Calculated properties

compound; space group; case; functional; result
CuAlGeSiAs4; I-4; wavelength: 193; HSE06 with independent particles; "absorption coefficient at 193 nm on HSE06's bands 173.59 per μm; electronic permittivity by independent particles on HSE06's bands 10.97"
Ti2IrCuGe2; #122; wavelength: 193; HSE06 with independent particles; "absorption coefficient at 193 nm on HSE06's bands 146.88 per μm; electronic permittivity by independent particles on HSE06's bands 17.76"
In3MoF6; #225; wavelength: 193; HSE06 with independent particles; "absorption coefficient at 193 nm on HSE06's bands 77.76 per μm; electronic permittivity by independent particles on HSE06's bands 3.98"
YAgO2; #166; wavelength: 193; HSE06 with independent particles; "absorption coefficient at 193 nm on HSE06's bands 37.71 per μm; electronic permittivity by independent particles on HSE06's bands 4.05; Abbe number on HSE06's bands 20.2"
CuAlGe2As4; #82; wavelength: 193; HSE06 with independent particles; "absorption coefficient at 193 nm on HSE06's bands 168.82 per μm; electronic permittivity by independent particles on HSE06's bands 11.80"
Mn3NbO8; #1; wavelength: 193; HSE06 with independent particles; "absorption coefficient at 193 nm on HSE06's bands 110.60 per μm; electronic permittivity by independent particles on HSE06's bands 6.15"
Na3LuAt6; #12; wavelength: 193; HSE06 with independent particles; "absorption coefficient at 193 nm on HSE06's bands 78.13 per μm; electronic permittivity by independent particles on HSE06's bands 4.08; Abbe number on HSE06's bands 16.0"
La2Pt2O7; #227; wavelength: 193; HSE06 with independent particles; "absorption coefficient at 193 nm on HSE06's bands 81.43 per μm; electronic permittivity by independent particles on HSE06's bands 5.53"